DFT results

Compound & Symmetry & Case & Theory & Mean radial shift ⟨Δr⟩ of the defect's first neighbours (negative if inward) [Å] & Maximum host-atom displacement [Å] \\
\hline
NbO2 & I41/a & neutral Nb vacancy, 24-atom cell & GGA-PBEsol & 0.155 & 0.454 \\
ZnCdC2O6 & R-3 & neutral O vacancy, 40-atom cell & r²SCAN & -0.111 & 0.533 \\
AuCuO & Cmme & neutral Au-on-Cu antisite, 24-atom cell & GGA-PBE & 0.176 & 0.193 \\
ZrTiN & Pmn21 & neutral Ti vacancy, 24-atom cell & DFT-LDA & 0.075 & 0.148 \\
AlAsIn$_2$P$_2$ & P3m1, No. 156 & neutral point defect P$_\text{In}$ (next to 3 As and 1 P), periodic cell with 24 atoms & r²SCAN & -0.049 & 0.106 \\
W4Se5Te3 & P3m1 & neutral Se-on-W antisite (site 2 of 4), 36-atom cell & PBE+D3(BJ) & 0.171 & 0.337 \\
ordered W$_{0.5}$Mo$_{0.5}$S$_{0.25}$Se$_{1.75}$ & P3m1, No. 156 & neutral point defect V$_\text{Mo}$ (site 2 of 2), periodic cell with 36 atoms & PBE+D3(BJ) & -0.043 & 0.049 \\
O$_2$Zr & P4$_2$/nmc, No. 137 & neutral point defect V$_\text{Zr}$, periodic cell with 24 atoms & GGA-PBEsol & 0.059 & 0.272 \\
Li5SbO5 & C2/m & neutral Li vacancy (site 2 of 3), 33-atom cell & GGA-PBE & 0.129 & 0.184 \\
ordered Hf$_{0.5}$Ti$_{0.5}$TaSi$_4$ & Pm, No. 6 & neutral point defect Ta$_\text{Si}$ (site 3 of 8), periodic cell with 24 atoms & r²SCAN & 0.089 & 0.240 \\
rutile-type IrO$_2$ & - & neutral point defect V$_\text{Ir}$, periodic cell with 24 atoms & GGA-PBE & 0.102 & 0.140 \\
ordered Ta$_{0.5}$Nb$_{0.5}$N & P-6m2, No. 187 & neutral point defect Nb$_\text{Ta}$, periodic cell with 36 atoms & DFT-LDA & 0.009 & 0.009 \\
Sn4SSe7 & Pm & neutral Sn vacancy (site 1 of 4), 24-atom cell & r2SCAN+D3(BJ) & -0.357 & 2.130 \\
Ba$_2$Hf$_3$O$_9$Sr & P2/m, No. 10 & neutral point defect V$_\text{Hf}$ (site 1 of 2), periodic cell with 30 atoms & GGA-PBEsol & 0.080 & 0.266 \\
ordered Sn$_{0.25}$Ge$_{0.125}$Si$_{0.625}$ & R3m, No. 160 & neutral point defect V$_\text{Si}$ (next to 4 Sn), periodic cell with 32 atoms & GGA-PBEsol & -0.325 & 0.422 \\
CdCl$_3$K & Pm-3m, No. 221 & neutral point defect V$_\text{Cl}$, periodic cell with 40 atoms & GGA-PBEsol & 0.064 & 0.429 \\